MgHfZr2 (space group R-3m)
functional: r²SCAN
avg. Bader vol. (Mg): 12.3 Å³
avg. Bader vol. (Hf): 21.8 Å³
avg. Bader vol. (Zr): 29.0 Å³